Calculated properties

vdW-DF3-opt2 predicts that rock-salt InAs (1 GPa) has a bulk modulus B of 70 GPa. Experimentally, InAs (rock-salt, Fm-3m) has a bulk modulus of 40.6 GPa (high-pressure phase, extrapolated to zero pressure, EDXD).